Simulation summary

wurtzite AlN with Mg on 16.7% of the cation sites and Ta on 8.33% of the cation sites ((0001) film at +2% biaxial strain, one quasi-random Al36Mg8Ta4N48 cell, lowest unconstrained path found for polarization reversal in 48 formula units) was studied in LDA (remark: not checked against measurements), where its polarisation switching barrier equals 71.3 meV per formula unit.
Within HSE06 on r²SCAN+rVV10 geometries, Ti-doped polar orthorhombic HfO2 (Pca2₁) with Ti on 6.25% of cation sites ((111) film, -1% biaxial strain, Hf30Ti2O64 SQS cell, homogeneous polarization switching via Pbcm with O crossing the cation planes) (remark: not checked against measurements) is found to have a polarisation switching barrier of 169.9 meV per formula unit.
Within LDA, wurtzite AlN with Ga on 66.7% of the cation sites (stress-free, one quasi-random Ga32Al16N48 cell, uniform polarization reversal through the layered hexagonal structure) (remark: not checked against measurements) is found to have a polarisation switching barrier of 419.3 meV per formula unit and a reaction energy of polarization switching, E_final − E_initial, without dopant rearrangement of 0.0 meV per formula unit.
Within LDA, polar orthorhombic (Pca21) ZrO2 ((001) film at +3% biaxial strain, lowest unconstrained path found for polarization reversal in 32 formula units) (remark: not checked against measurements; the path passes a structure below both polar states; its saddle is one of uniform reversal) is found to have a polarisation switching barrier of 20.8 meV per formula unit.
wurtzite AlN containing 4.17 at.% lanthanum relative to total cations (no applied stress, one quasirandom Al46La2N48 supercell, lowest-energy route found for polarity inversion of 48 f.u., path unconstrained) was studied in r²SCAN (remark: not checked against measurements), where its polarisation switching barrier equals 75.4 meV per formula unit.
wurtzite AlN with Lu on 41.7% of the cation sites (stress-free, one quasi-random Al28Lu20N48 cell, uniform polarization reversal through the layered hexagonal structure) was studied in GGA-PBEsol (remark: not checked against measurements), where its polarisation switching barrier equals 97.6 meV per formula unit, its reaction energy of polarization switching, E_final − E_initial, without dopant rearrangement equals -5.3 meV per formula unit and its c-axis spontaneous polarization, half the polarization change on switching equals 101.9 μC cm⁻².
Within GGA-PBEsol, polar orthorhombic (Pca21) HfO2 with La on 6.25% of the cation sites, Ce on 3.12% of the cation sites and compensating vacancies on 1.56% of the O sites (stress-free, one quasi-random Hf29La2CeO63 cell, uniform polarization reversal with oxygen crossing the cation planes, through Pbcm) (remark: not checked against measurements) is found to have a polarisation switching barrier of 147.3 meV per formula unit, a reaction energy of polarization switching, E_final − E_initial, without dopant rearrangement of -1.1 meV per formula unit and a c-axis spontaneous polarization, half the polarization change on switching of 69.0 μC cm⁻².
Within r²SCAN+rVV10, wurtzite AlN with Zn on 8.33% of the cation sites and Si on 8.33% of the cation sites ((0001) film at +3% biaxial strain, one quasi-random Al40Zn4Si4N48 cell, uniform polarization reversal through the layered hexagonal structure) (remark: not checked against measurements) is found to have a polarisation switching barrier of 249.1 meV per formula unit, a reaction energy of polarization switching, E_final − E_initial, without dopant rearrangement of 0.9 meV per formula unit and a c-axis spontaneous polarization, half the polarization change on switching of 122.9 μC cm⁻².
Ce-doped polar orthorhombic Hf0.5Zr0.5O2 (Pca2₁) with Ce on 6.25% of cation sites ((111) film, in-plane biaxial strain 0%, a single quasi-random Hf15Zr15Ce2O64 configuration, best (lowest) unconstrained path found for reversing P in 32 f.u.) was studied in HSE06 on r²SCAN+rVV10 geometries (remark: not checked against measurements), where its polarisation switching barrier equals 47.1 meV per formula unit.
Within r²SCAN+rVV10, the polar Pca2₁ phase of Hf0.5Zr0.5O2 with 6.25 cat.% V and N on 3.12% of anion sites (no applied stress, one quasirandom Hf15Zr15V2O62N2 supercell, lowest-energy route found for polarity inversion of 32 f.u., path unconstrained) (remark: not checked against measurements) is found to have a polarisation switching barrier of 48.0 meV per formula unit.
Within HSE06 on r²SCAN+rVV10 geometries, wurtzite AlN containing 8.33 at.% gallium relative to total cations (no applied stress, one quasirandom Al44Ga4N48 supercell, lowest-energy route found for polarity inversion of 48 f.u., path unconstrained) (remark: not checked against measurements) is found to have a polarisation switching barrier of 90.8 meV per formula unit.
Within r²SCAN, Pca2_1 ZrO2:(La,Ce) with 6.25% La and 3.12% Ce on the cation sublattice and 1.56% charge-compensating V_O on the O sublattice (no applied stress, one quasirandom Zr29La2CeO63 supercell, single-domain homogeneous reversal by way of the T phase (P4_2/nmc)) (remark: not checked against measurements) is found to have a polarisation switching barrier of 33.8 meV per formula unit, a reaction energy of polarization switching, E_final − E_initial, without dopant rearrangement of 28.8 meV per formula unit and a c-axis spontaneous polarization, half the polarization change on switching of 42.5 μC cm⁻².
Within LDA, polar orthorhombic (Pca21) Hf0.5Zr0.5O2 with Al on 6.25% of the cation sites and compensating vacancies on 1.56% of the O sites (no applied stress, one quasirandom Hf15Zr15Al2O63 supercell, single-domain homogeneous reversal by way of the T phase (P4_2/nmc)) (remark: not checked against measurements; the tetragonal structure is distorted) is found to have a polarisation switching barrier of 48.1 meV per formula unit, a reaction energy of polarization switching, E_final − E_initial, without dopant rearrangement of 37.7 meV per formula unit and a c-axis spontaneous polarization, half the polarization change on switching of 47.0 μC cm⁻².
Within LDA, wurtzite AlN containing 8.33 at.% lutetium relative to total cations ((0001)-oriented film at -1% epitaxial strain, biaxial, one Al44Lu4N48 special quasirandom structure, uniform switching through the hexagonal layered (h-BN-type) phase) (remark: not checked against measurements) is found to have a polarisation switching barrier of 450.8 meV per formula unit, a reaction energy of polarization switching, E_final − E_initial, without dopant rearrangement of 0.2 meV per formula unit and a c-axis spontaneous polarization, half the polarization change on switching of 134.5 μC cm⁻².
Within GGA-PBEsol, HfO2:(Sc,Ta) in the polar Pca2₁ phase, on 3.12% and 3.12% of cation sites respectively (no applied stress, one quasirandom Hf30ScTaO64 supercell, single-domain homogeneous reversal by way of the T phase (P4_2/nmc)) (remark: not checked against measurements) is found to have a polarisation switching barrier of 78.8 meV per formula unit, a reaction energy of polarization switching, E_final − E_initial, without dopant rearrangement of -0.2 meV per formula unit and a c-axis spontaneous polarization, half the polarization change on switching of 54.5 μC cm⁻².
Within r²SCAN, wurtzite GaN containing 16.7 at.% gadolinium relative to total cations ((0001)-oriented film at +1% epitaxial strain, biaxial, one Ga40Gd8N48 special quasirandom structure, uniform switching through the hexagonal layered (h-BN-type) phase) (remark: not checked against measurements) is found to have a polarisation switching barrier of 412.6 meV per formula unit and a reaction energy of polarization switching, E_final − E_initial, without dopant rearrangement of 3.2 meV per formula unit.
Within HSE06 on r²SCAN+rVV10 geometries, polar orthorhombic (Pca21) Hf0.5Zr0.5O2 with Sc on 6.25% of the cation sites and compensating vacancies on 1.56% of the O sites (no applied stress, one quasirandom Hf15Zr15Sc2O63 supercell, lowest-energy route found for polarity inversion of 32 f.u., path unconstrained) (remark: not checked against measurements; its saddle is one of uniform reversal) is found to have a polarisation switching barrier of 43.0 meV per formula unit.
Within r²SCAN, polar orthorhombic (Pca21) ZrO2 with Sr on 3.12% of the cation sites and compensating vacancies on 1.56% of the O sites ((111) film at +2% biaxial strain, one quasi-random Zr31SrO63 cell, lowest unconstrained path found for polarization reversal in 32 formula units) (remark: not checked against measurements) is found to have a polarisation switching barrier of 23.6 meV per formula unit.
Within r²SCAN+rVV10, wurtzite AlN containing 16.7 at.% indium relative to total cations ((0001) film, in-plane biaxial strain -1%, a single quasi-random Al40In8N48 configuration, best (lowest) unconstrained path found for reversing P in 48 f.u.) (remark: not checked against measurements) is found to have a polarisation switching barrier of 101.7 meV per formula unit.
Within r²SCAN, wurtzite GaN containing 8.33 at.% yttrium relative to total cations ((0001) film, in-plane biaxial strain +3%, a single quasi-random Ga44Y4N48 configuration, best (lowest) unconstrained path found for reversing P in 48 f.u.) (remark: not checked against measurements) is found to have a polarisation switching barrier of 82.8 meV per formula unit.
polar orthorhombic (Pca21) ZrO2 with Sb on 12.5% of the cation sites and compensating vacancies on 3.12% of the O sites (stress-free, one quasi-random Zr28Sb4O62 cell, uniform polarization reversal with the polar and spacer layers swapping roles) was studied in r²SCAN+rVV10 (remark: not checked against measurements), where its polarisation switching barrier equals 39.7 meV per formula unit, its reaction energy of polarization switching, E_final − E_initial, without dopant rearrangement equals 33.8 meV per formula unit and its c-axis spontaneous polarization, half the polarization change on switching equals 38.9 μC cm⁻².
silicon-doped wurtzite Al0.75Sc0.25N (6.25% of the cation sites) with 2.08% compensating cation vacancies (no applied stress, one quasirandom Al32Sc12Si3N48 supercell, lowest-energy route found for polarity inversion of 48 f.u., path unconstrained) was studied in r²SCAN+rVV10 (remark: not checked against measurements), where its polarisation switching barrier equals 67.9 meV per formula unit.
wurtzite GaN with 16.7% Ca and 16.7% Ge on the cation sublattice (no applied stress, one quasirandom Ga32Ca8Ge8N48 supercell, lowest-energy route found for polarity inversion of 48 f.u., path unconstrained) was studied in LDA (remark: not checked against measurements), where its polarisation switching barrier equals 79.5 meV per formula unit.
Within GGA-PBEsol, wurtzite GaN containing 16.7 at.% scandium relative to total cations ((0001) film, in-plane biaxial strain -1%, a single quasi-random Ga40Sc8N48 configuration, best (lowest) unconstrained path found for reversing P in 48 f.u.) (remark: not checked against measurements) is found to have a polarisation switching barrier of 102.3 meV per formula unit.